the product complex of the gas-phase ligand exchange RuF5 + TiCl4 → RuClF4 + TiCl3F (quartet) was studied in ωB97X-D3(BJ), where its distance between the Ti and F atoms that become bonded in the reaction equals 1.73 Å and its bond order (Mayer) of the Ti–F bond formed on going from reactants to products equals 1.07.